First-principles data

Ag3GaI4 (space group P63/mmc) by r²SCAN+rVV10 -> heat of formation -0.23 eV atom⁻¹
LiGa3GeBiSb (space group R3m) by r²SCAN+D4 -> heat of formation -0.17 eV atom⁻¹
Mg5Si (space group P21/m) by r2SCAN meta-GGA -> heat of formation 0.05 eV atom⁻¹
ZrMoN (space group P4/nmm) by r2SCAN meta-GGA -> heat of formation -1.27 eV atom⁻¹